{"formula": "the gas-phase dissociative ionization e⁻ + GeF2Cl → GeFCl⁺ + F + 2 e⁻", "xc": "CCSD(T)//ωB97X-D3(BJ)", "remark": "not checked against measurements", "Eth (thermochemical, 0 K) [eV]": 13.81}
{"formula": "gas-phase dissociative ionization e⁻ + SeCl(OEt) → Se(OEt) + Cl⁺ + 2 e⁻", "xc": "r²SCAN-D4//ωB97X-D3(BJ)", "remark": "not checked against measurements", "Eth (thermochemical, 0 K) [eV]": 15.72}
{"formula": "gas-phase DEA channel HfCl(OH)3 + e⁻ → HfCl(OH)2 + OH⁻", "xc": "CCSD(T)//ωB97X-D3(BJ)", "remark": "not checked against measurements", "Eth (thermochemical, 0 K) [eV]": 3.93}
{"formula": "dissociative electron ionisation of an isolated OsI2 molecule giving neutral OsI, I⁺ and 2 outgoing electrons", "xc": "ωB97M-V//ωB97X-D3(BJ)", "remark": "not checked against measurements; includes a large, rough spin-orbit shift", "Eth (thermochemical, 0 K) [eV]": 13.23}
{"formula": "dissociative electron capture by gaseous WH2F to give WHF + H⁻", "xc": "CCSD(T)//ωB97X-D3(BJ)", "remark": "not checked against measurements", "Eth (thermochemical, 0 K) [eV]": 2.29}
{"formula": "gas-phase dissociative ionization e⁻ + ZnEt(OSiH3) → ZnEt + SiH3O⁺ (rearranged) + 2 e⁻", "xc": "B2GP-PLYP-D3(BJ)//ωB97X-D3(BJ)", "remark": "not checked against measurements", "Eth (thermochemical, 0 K) [eV]": 10.79}
{"formula": "gas-phase dissociative electron attachment e⁻ + TaF5(NHMe2) → TaF5⁻ + HNMe2", "xc": "r²SCAN-D4//ωB97X-D3(BJ)", "remark": "not checked against measurements", "Eth (thermochemical, 0 K) [eV]": 0.44}
{"formula": "gas-phase dissociative ionization e⁻ + Pd(hfac) → Pd⁺ + hfac + 2 e⁻", "case": "hfac: hexafluoroacetylacetonato", "xc": "r²SCAN-D4//ωB97X-D3(BJ)", "remark": "not checked against measurements", "Eth (thermochemical, 0 K) [eV]": 11.73}
{"formula": "gas-phase ion-pair dissociation e⁻ + TaFCl3 → TaCl3⁺ + F⁻ + e⁻", "xc": "PBE0-D3(BJ)//ωB97X-D3(BJ)", "remark": "not checked against measurements", "Eth (thermochemical, 0 K) [eV]": 10.12}
{"formula": "reaction BH3(g) + e⁻ → BH2⁻(g) + H(g)", "xc": "CCSD(T)//ωB97X-D3(BJ)", "remark": "not checked against measurements; a ground state's spin is unsure", "Eth (thermochemical, 0 K) [eV]": 4.22}
{"formula": "gas-phase ion-pair formation e⁻ + SiH3(hfac) → SiH3⁺ + hfac⁻ + e⁻", "case": "hfac: hexafluoroacetylacetonato", "xc": "ωB97M-V//ωB97X-D3(BJ)", "remark": "not checked against measurements", "Eth (thermochemical, 0 K) [eV]": 8.15}
{"formula": "gas-phase dissociative ionization e⁻ + TeH(vinyl) → Te(vinyl) + H⁺ + 2 e⁻", "xc": "CCSD(T)//ωB97X-D3(BJ)", "remark": "not checked against measurements", "Eth (thermochemical, 0 K) [eV]": 16.27}